compound & method & remark & result \\
\hline
Cu diffusion along the Σ9 (221)[1-10] symmetric tilt grain boundary in fcc Au & r2SCAN meta-GGA & this method missed its lab check & energy of the substitutional Cu above the most stable state of Cu there 0.00 eV; energy of the pair of substitutional Cu and a vacancy on Au sites above the most stable state of Cu there 0.42 eV; energy of the Cu interstitial or interstitialcy above the most stable state of Cu there 0.17 eV \\
Cu transport along the Σ9 (221) symmetric [11̄0]-tilt grain boundary in face-centered cubic Al & DFT (PBEsol) & the same calculation in r2SCAN missed its lab check & energy of the substitutional Cu above the most stable state of Cu there 0.15 eV; energy of the pair of substitutional Cu and a vacancy on Al sites above the most stable state of Cu there 0.47 eV; energy of the Cu interstitial or interstitialcy above the most stable state of Cu there 0.00 eV \\
Cu diffusion in bulk hcp Ru & DFT (PBEsol) & the same calculation in r2SCAN missed its lab check & energy of the substitutional Cu above the most stable state of Cu there 0.00 eV; energy of the pair of substitutional Cu and a vacancy on Ru sites above the most stable state of Cu there 2.83 eV \\